rhombohedral LuHCl (space group R-3m, No. 166), 2D slab, layer number N = 1 by LDA (VWN) → theoretical band gap 0.0 eV
cubic Co2FeAl (space group Fm-3m, No. 225), Li_{Co} defect, on 1 of 16 sublattice sites by vdW-DF2 → density of states within about 0.4 eV of the Fermi level 0.573 states/eV per atom, spin polarisation near the Fermi level -28.04 %, net spin moment of the cell 37.41 μB, largest spin moment on one atom 2.624 μB
tetragonal Ba2Ag3GaAl4 (space group P-4m2, No. 115) by HSE06 hybrid DFT → density of states within about 0.4 eV of the Fermi level 0.484 states/eV per atom, shear modulus (Hill average) 23.58 GPa, Young's modulus (Hill average) 61.53 GPa, elastic constant C11 93.87 GPa, elastic constant C12 22.70 GPa, elastic constant C13 42.97 GPa
tetragonal Nb3W2Mo (space group P4mm, No. 99) by PET-OMAD-S (machine-learned potential) → elastic constant C44 60.18 GPa, Poisson's ratio (Hill average) 0.349, longitudinal speed of sound in a polycrystal 4.909 km/s, transverse speed of sound in a polycrystal 2.363 km/s, elastic Debye temperature 310.8 K